Calculated properties

CrSrN2 (space group Cmce, orthorhombic); DFT-r2SCAN; V/N 15 Å^3/atom
InHgAgBr4 (space group C2/m, monoclinic); r2SCAN+rVV10; V/N 31 Å^3/atom
Au6Y2La (space group Immm, orthorhombic); DFT-r2SCAN; V/N 23 Å^3/atom
RuMgTeO6 (space group P4_2nm, tetragonal); DFT-r2SCAN; V/N 11 Å^3/atom
C12H16F6O6 (space group P2_12_12, orthorhombic); r2SCAN+rVV10; V/N 9 Å^3/atom
Sc6CuS5 (space group C2/m, monoclinic); DFT-r2SCAN; V/N 18 Å^3/atom
Sn2GaCa8 (space group C2/m, monoclinic); DFT-r2SCAN; V/N 32 Å^3/atom
La2EuH8 (space group Immm); DFT-r2SCAN; V/N 12 Å^3/atom
Zn4Cu3Pd (space group I4/mmm, tetragonal); DFT-r2SCAN; V/N 13 Å^3/atom
FeNiCs2S4 (space group Fddd, orthorhombic); r2SCAN+rVV10; V/N 28 Å^3/atom
BiCu3O6 (space group Cmmm); DFT-r2SCAN; V/N 11 Å^3/atom
In7Ir3 (space group Im-3m, cubic); DFT-r2SCAN; V/N 21 Å^3/atom
CoCdTeO6 (space group P-31c, trigonal); r2SCAN+U; V/N 12 Å^3/atom
ScSmGe2O7 (space group C2, monoclinic); DFT-r2SCAN; V/N 13 Å^3/atom
Ca3CoSe4O12 (space group I4_1/a, tetragonal); r2SCAN+U; V/N 16 Å^3/atom
Na2LiRhH6 (space group P-3m1); DFT-r2SCAN; V/N 12 Å^3/atom
Al2Pd2Sr (space group P4/nmm, tetragonal); DFT-r2SCAN; V/N 20 Å^3/atom
Sc4BiSe3 (space group Pmmm, orthorhombic); DFT-r2SCAN; V/N 22 Å^3/atom
TaAg2RbS4 (space group Ama2, orthorhombic); r2SCAN+rVV10; V/N 27 Å^3/atom
Ni2YLaB2N2 (space group P4mm, tetragonal); DFT-r2SCAN; V/N 12 Å^3/atom
InZn3Pd6 (space group P2_1/m, monoclinic); DFT-r2SCAN; V/N 15 Å^3/atom
Sn3Sc2Y3 (space group P6_3/mcm, hexagonal); DFT-r2SCAN; V/N 26 Å^3/atom
La2RhPt4Ga3 (space group P-4m2); DFT-r2SCAN; V/N 19 Å^3/atom
Al3MnLa (space group Pm-3m, cubic); DFT-r2SCAN; V/N 20 Å^3/atom